When Hf3Co4Si4 in Immm is calculated with OFR2, the density of states within about 0.4 eV of the Fermi level is 0.636 states/eV per atom.

We ran MACE-MPA-0 (machine-learned potential) on MgLaAu2Zn2 in P-3m1 (remark: without LO-TO splitting) and found that its highest zone-center phonon frequency is 185 cm-1.

When NpAs2 in P4/nmm is calculated with DFT (r2SCAN), the density of states within about 0.4 eV of the Fermi level is 0.678 states/eV per atom, the spin polarisation near the Fermi level is 47.41 % and the largest spin moment on one atom is 3.084 μB. Measurements on NpAs2 (P4/nmm) find an ordered moment of 1.45 μB (single crystal, for Np, ferromagnetic phase below 18 K, moments along c, neutron diffraction).

When the NaO2Cl(1 0 0) surface in C2/c (t_film = 14.5 Å) is calculated with MACE-MPA-0 (machine-learned potential), the surface energy is 0.3 J/m2.